Simulation summary

Ti4AlC2Te (space group P-6m2); AM05; density of states within about 0.2 eV of the Fermi level 0.316 states/eV per atom
Ir2Cu3Al3 (space group P3m1); LDA; density of states within about 0.2 eV of the Fermi level 0.327 states/eV per atom